First-principles data

monoclinic Mg2NiO3 [#12]; r2SCAN+U; density ρ 4.66 g/cm^3; ΔE vs. competing phases 7 meV per atom
cubic Sr6Ca3Sn7Se16 [#223]; r2SCAN+rVV10; density ρ 5.05 g/cm^3; ΔE vs. competing phases 40 meV per atom; crystal binding energy relative to isolated atoms 4.18 eV/atom
orthorhombic MnW6ReSe16 [#38]; r2SCAN+rVV10; density ρ 8.73 g/cm^3; ΔE vs. competing phases 69 meV per atom; crystal binding energy relative to isolated atoms 4.91 eV/atom; density of states at the Fermi level 0.14 per eV per atom
trigonal CsLuY2Zr2N6 [#164]; PBEsol; density ρ 7.16 g/cm^3; ΔE vs. competing phases 30 meV per atom
tetragonal SbB5As4O20 [#82]; r2SCAN; density ρ 3.74 g/cm^3; ΔE vs. competing phases 39 meV per atom; crystal binding energy relative to isolated atoms 5.20 eV/atom
hexagonal Ba3In2Sn2Cl2 [#194]; r2SCAN+rVV10; density ρ 5.24 g/cm^3; ΔE vs. competing phases 26 meV per atom; crystal binding energy relative to isolated atoms 3.85 eV/atom; density of states at the Fermi level 0.05 per eV per atom
Nb4KrF22 [P-1]; r2SCAN+rVV10; density ρ 3.58 g/cm^3; ΔE vs. competing phases 16 meV per atom; crystal binding energy relative to isolated atoms 4.71 eV/atom
C14 ZrOs2; r2SCAN; density ρ 15.60 g/cm^3; crystal binding energy relative to isolated atoms 7.74 eV/atom; density of states at the Fermi level 0.802 per eV per atom
orthorhombic YbIrIn [#62]; r2SCAN; density ρ 12.62 g/cm^3; ΔE vs. competing phases -1 meV per atom; crystal binding energy relative to isolated atoms 4.53 eV/atom; density of states at the Fermi level 0.94 per eV per atom
Li4Sr2CaSi2N6 [C2/m]; r2SCAN; density ρ 3.49 g/cm^3; ΔE vs. competing phases 39 meV per atom; crystal binding energy relative to isolated atoms 4.40 eV/atom
Sc4TeS2 [Cmcm]; r2SCAN; density ρ 4.32 g/cm^3; ΔE vs. competing phases 26 meV per atom; crystal binding energy relative to isolated atoms 5.06 eV/atom; density of states at the Fermi level 0.60 per eV per atom
monoclinic Zn2Sn2SbP3 [#5]; r2SCAN+rVV10; density ρ 4.98 g/cm^3; ΔE vs. competing phases 32 meV per atom; crystal binding energy relative to isolated atoms 3.15 eV/atom
CuP2O6 [C2/c]; r2SCAN+U+rVV10; density ρ 3.46 g/cm^3; ΔE vs. competing phases 37 meV per atom
RuSi2 [C2/m]; r2SCAN; density ρ 6.25 g/cm^3; ΔE vs. competing phases 73 meV per atom; crystal binding energy relative to isolated atoms 5.70 eV/atom; density of states at the Fermi level 0.16 per eV per atom
Nb3PdPt6Au2 [Cm]; r2SCAN; density ρ 16.84 g/cm^3; ΔE vs. competing phases 45 meV per atom; crystal binding energy relative to isolated atoms 5.93 eV/atom; density of states at the Fermi level 0.52 per eV per atom
tetragonal Li2BaSnS4 [#121]; r2SCAN+rVV10; density ρ 3.51 g/cm^3; ΔE vs. competing phases -35 meV per atom; crystal binding energy relative to isolated atoms 4.12 eV/atom [lab value: density 3.52 g/cm³ (tetragonal, calculated from X-ray cell)]
trigonal RbHf6Ti9C12O6 [#162]; r2SCAN; density ρ 6.92 g/cm^3; ΔE vs. competing phases 64 meV per atom; crystal binding energy relative to isolated atoms 7.23 eV/atom; density of states at the Fermi level 0.10 per eV per atom
TiSi [P21]; r2SCAN; density ρ 4.24 g/cm^3; crystal binding energy relative to isolated atoms 5.24 eV/atom; density of states at the Fermi level 0.253 per eV per atom [lab value: TiSi (Pnma): density 4.21 g/cm³ (X-ray)]
triclinic Cs2TeBr2F4 [#2]; r2SCAN; density ρ 4.02 g/cm^3; ΔE vs. competing phases 32 meV per atom; crystal binding energy relative to isolated atoms 3.28 eV/atom
cubic Cu3TiTe4 [#215]; r2SCAN+rVV10; density ρ 6.18 g/cm^3; ΔE vs. competing phases 10 meV per atom; crystal binding energy relative to isolated atoms 3.79 eV/atom; density of states at the Fermi level 0.86 per eV per atom
orthorhombic TbCo2P [#62], nonmagnetic calculation; r2SCAN; density ρ 9.12 g/cm^3; density of states at the Fermi level 0.803 per eV per atom
trigonal Ti6N7 [#164]; r2SCAN; density ρ 5.18 g/cm^3; ΔE vs. competing phases 130 meV per atom; crystal binding energy relative to isolated atoms 6.45 eV/atom; density of states at the Fermi level 0.38 per eV per atom
trigonal VRu3 [#164]; r2SCAN; density ρ 10.84 g/cm^3; ΔE vs. competing phases 158 meV per atom; crystal binding energy relative to isolated atoms 5.93 eV/atom; density of states at the Fermi level 0.72 per eV per atom
orthorhombic SrReO4 [#40]; r2SCAN; density ρ 6.89 g/cm^3; ΔE vs. competing phases 30 meV per atom; crystal binding energy relative to isolated atoms 5.79 eV/atom; density of states at the Fermi level 0.34 per eV per atom
tetragonal La32Sn23 [#82]; r2SCAN; density ρ 6.28 g/cm^3; ΔE vs. competing phases 22 meV per atom; crystal binding energy relative to isolated atoms 4.54 eV/atom; density of states at the Fermi level 0.54 per eV per atom
orthorhombic KTaB2O6 [#31]; r2SCAN; density ρ 4.16 g/cm^3; ΔE vs. competing phases 13 meV per atom; crystal binding energy relative to isolated atoms 6.59 eV/atom
tetragonal HfTaMoO6 [#102]; r2SCAN+U+rVV10; density ρ 8.40 g/cm^3; ΔE vs. competing phases 21 meV per atom
trigonal Hf16AgC12S8 [#164]; r2SCAN; density ρ 9.73 g/cm^3; ΔE vs. competing phases 60 meV per atom; crystal binding energy relative to isolated atoms 7.17 eV/atom; density of states at the Fermi level 0.13 per eV per atom
monoclinic Na7Be8MnSiO4(AsO4)7 [#5]; r2SCAN; density ρ 3.39 g/cm^3; crystal binding energy relative to isolated atoms 4.95 eV/atom
triclinic Ni4Pt7 [#2]; r2SCAN; density ρ 17.36 g/cm^3; ΔE vs. competing phases 41 meV per atom; crystal binding energy relative to isolated atoms 5.39 eV/atom; density of states at the Fermi level 0.83 per eV per atom
monoclinic Y2O2(O2) [#12]; r2SCAN+rVV10; density ρ 4.97 g/cm^3; crystal binding energy relative to isolated atoms 6.56 eV/atom
tetragonal LiMg3VSi3P8 [#81]; r2SCAN; density ρ 2.31 g/cm^3; crystal binding energy relative to isolated atoms 3.73 eV/atom